According to PBEsol on r²SCAN+rVV10 geometries, a polar o-phase (Pca21) ZrO2 (110) film with 8 layers of metal ions and vacuum on both sides (polar axis along c, clean surfaces) (remark: not checked against measurements) has a surface energy γ (mean of both faces) of 1.5 J/m^2, an energy with respect to the bulk monoclinic (P21/c) phase of 495.0 meV per cation, a bulk energy difference ΔE, parent phase minus monoclinic (P21/c) phase of 52.3 meV per cation and a magnitude of the vacuum-level offset between the two faces of 0.00 eV.
According to LDA on r²SCAN+rVV10 geometries, a free-standing (110) film of 8 cation layers cut from monoclinic (P21/c) Hf0.5Zr0.5O2 (Hf and Zr in alternate planes, with 3 × (O replaced by NH) on each face per 38 Å² cell) (remark: not checked against measurements) has a surface energy γ (mean of both faces, relative to the crystal and free NH3 and H2O at 0 K) of 2.9 J/m^2, an energy above the monoclinic bulk (space group P21/c), with NH3 and H2O referenced to the free molecules at 0 K of 869.3 meV per cation, a bulk energy difference ΔE, parent phase minus monoclinic (P21/c) phase of 0.3 meV per cation and a reaction energy relative to the bare film per O replaced by NH, with NH3 consumed and H2O released (negative if favorable) of 1.015 eV.
According to PBEsol on r²SCAN+rVV10 geometries, an isolated slab with 6 metal-atom layers built from bulk non-polar Pbcn HfO2 in the (100) orientation (indexed with a = 4.9 Å, b = 5.7 Å, c = 5.2 Å, coverage of 1 H2O per 30 Å² on each surface) (remark: the same calculation in r2SCAN+rVV10 missed its lab check) has a surface energy γ (mean of both faces, relative to the crystal and free H2O at 0 K) of 0.9 J/m^2 and a ΔE per adsorbed H2O with respect to the clean film (negative when adsorption is favored) of -1.996 eV.